Compound  Case  Functional  Remark  Result
low-density a-InGaZnO$_4$ model with ρ = 5.24 g·cm⁻³  O vacancy (charge +1; the missing O was bonded to 1 Ga and 3 Zn; nearest metals Ga at 1.8 Å, Zn at 2.5 Å, Zn at 2.5 Å, Zn at 2.7 Å and Zn at 3.7 Å)  HSE06 on r2SCAN geometries  not checked against measurements; a learned potential made the glass; this form is never the stable one in HSE06  RMS field spread σ$_B$ of the whole In, Ga and H EPR hyperfine pattern about its center of gravity 106.7 mT; standard deviation of the complete electron paramagnetic resonance line shape from hyperfine coupling to all indium, gallium and hydrogen nuclei but the single largest contributor 9.6 mT; spin delocalization (participation ratio, fraction of the ~170-atom cell) 0.022
TiO$_2$ in the rutile structure with Al on 2 of the Ti sites and 1 O site left vacant in 8 formula units  (001) film, biaxial strain η = -2%, minimum-energy configuration among those sampled, Cm space group, ideal rutile coordinates with a ≤ b, single domain, strain-clamped, at 0 K  r2SCAN+rVV10 with PBEsol's Born charges and ε∞  this method missed its lab check; undoped rutile TiO2 comes out much too soft  relative permittivity normal to the film between −1 and +1 MV/cm 62.0; out-of-plane ΔP at 1 MV/cm (stiffer polarity) 5.18 μC cm⁻²; out-of-plane energy storage density at 1 MV/cm (stiffer polarity) 2.52 J/cm³
wurtzite Ga0.75Sc0.25N with B on 8.33% of the cation sites  stress-free, one quasi-random Ga32Sc12B4N48 cell, single domain  r2SCAN+rVV10  not checked against measurements  elastic constant C$_{11}$ 276 GPa; elastic constant C$_{12}$ 132 GPa; elastic constant C$_{13}$ 116 GPa; elastic constant C$_{33}$ 268 GPa; elastic constant C$_{44}$ 79 GPa
(0001)-oriented wurtzite Al$_{0.75}$Y$_{0.25}$N between shorted (111)-oriented copper electrodes  8 cation planes thick, ordered alloy with zigzag chains of the rarer cation, fcc Cu strained to fit the film, abrupt single-domain model, at the interface that the polarization points away from  r2SCAN+rVV10  not checked against measurements  N(film)–Cu(electrode) contacts per unit interface area 18.8 per nm²; minimum distance between N in the film and Cu in the electrode 2.09 Å; average N(film)–Cu(electrode) contact distance 2.16 Å; Al(film)–Cu(electrode) contacts per unit interface area 13.4 per nm²; minimum distance between Al in the film and Cu in the electrode 2.67 Å; average Al(film)–Cu(electrode) contact distance 2.73 Å